First-principles data

compound; symmetry; functional; remark; formation energy [eV per atom]
MnAu₆CdAg; Cm; PBEsol; -; -0.09
Ti₃Ru₂Sn₃; P6̄2m; TM; doubtful: it includes the strain energy of another functional's geometry; -0.51